Computed values

BaCoIn₃ [Pm3̄m, #221], with the lattice vectors of BaRuIn₃ by r2SCAN meta-GGA (remark: doubtful) → magnetization M 0.37 μ_B/atom
GaAlAsSb [Pmm2] by HSE06 hybrid DFT → calculated direct band gap 1.008 eV
AsB₅P₂Sb₂ [R3m, #160] by DFT (PBEsol) (remark: doubtful: the gap is so narrow that the bands may be inverted) → hole effective mass (harmonic mean over directions) 0.254 mₑ
HfPdAl2 [P4/mmm], on the lattice of HfPdGa2 by r2SCAN meta-GGA → mean nearest-neighbour distance 2.848 Å, mean distance d_avg of the 12 nearest atoms from the Al site 2.852 Å
ordered Sc₀.₇₅In₀.₂₅N [Pm3̄m, #221] by DFT (PBEsol) (remark: without LO-TO splitting) → top zone-centre optical mode 531 1/cm
Mg3Zr2Ru [P4/mmm] by DFT-LDA → electronic density of states near the Fermi level (within about 0.2 eV) 0.911 states/eV per atom
ordered Ta₀.₅Nb₀.₅ [Fd3̄m, #227] by DFT (PBEsol) → ρ(300 K) 14.4 μΩ·cm; vs measured: Ta0.5Nb0.5 (alloy, Im-3m): resistivity 16.66 μΩ cm (300 K, drawn wire)
Sr2LaNbO6 [C2/m] by AM05 → calculated electronic band gap 3.07 eV